DFT results

crystal; symmetry; theory; computed energy band gap [eV]; measured
O7 S1 Ti2; C2/m, No. 12; HSE06; 4.84; -
Al2 Be1 O6 V1; P2₁2₁2₁, No. 19; r2SCAN+U; 1.35; -
Li7 O6 Ta1; R3, No. 146; HSE06; 6.13; -
YRe2B6; Immm; PBE; 0.00; -
Bi1 I3 Rb4 Sn1; R3m, No. 160; HSE06; 0.43; -
lutetium nickelate perovskite; P2₁/c, No. 14; HSE06; 1.82; -
B1 Ba1 Na1 O3; C2/m, No. 12; PBE0; 6.23; -
cubic perovskite AgNiF₃; -; HSE06; 3.65; -
BOF; P63/m; r2SCAN+rVV10; 9.02; -
copper(I) sulfide (Cu₂S); P2₁/c, No. 14; r2SCAN+rVV10; 0.24; band gap = 1.2 eV (p-type)
CsInBr3; P21/c; HSE06; 1.31; -
Ba1 Sn1 Te4 Tl4; R3̄m, No. 166; HSE06; 1.07; -
Br5 Cs3 Ni1; I4/mcm, No. 140; PBE; 0.19; -
As4 Ba2 Li3; Ibam, No. 72; HSE06; 0.00; -
Ba2 Br6 Sn1; P3̄m1, No. 164; HSE06; 2.59; -
P2 Pd1 Rb2; Cmcm, No. 63; HSE06; 1.77; -